DFT results

- wurtzite GaN (space group P63mc), As on N's site next to Fe on Ga's site, charge +1, spin 2, about C3v symmetry, nucleus: Ga with 3 N at 1.92 to 1.93 Å and 1 As at 2.32 Å, 3.83 Å from the atom with the most spin, mean of 3 alike: r2SCAN on HSE06 geometries (remark: may be spin-contaminated) quadrupole coupling eQVzz/h of ⁶⁹Ga 20.4 MHz, net spin on the atom (in its Voronoi cell) 0.011 electrons
- t-phase ZrO2 (space group P42/nmc) with 6.25 cation% La and 3.12 cation% W, stress-free, Zr29La2WO64 SQS supercell, one configuration: r2SCAN+rVV10 mean bond length of Zr 2.152 Å